Computed values

r2SCAN+rVV10 gives a slab model of the monoclinic HfO2 (110) surface (P21/c, free-standing, 8 cation layers) (with 3 NH3 taken up on each face per 38 Å² cell) (remark: not checked against measurements; some molecules are loosely bound and turn easily; sensitive to the arrangement of H) a magnitude of the difference between its faces' vacuum levels of 0.01 eV and a change in ionisation energy from the bare film (from the bulk band edge, mean of both faces) of -0.70 eV.
r2SCAN+rVV10 predicts that a substrate-free ZrO2 film 8 cation layers thick, cut parallel to the (100) plane of the tetragonal P42/nmc crystal (indexed on a 3.6 × 3.6 × 5.2 Å cell, with 1 NH3 taken up on each face per 37 Å² cell) (remark: not checked against measurements; it may have no barrier to the lower form; sensitive to the arrangement of H; only metastable) has a magnitude of the difference between its faces' vacuum levels of 0.94 eV.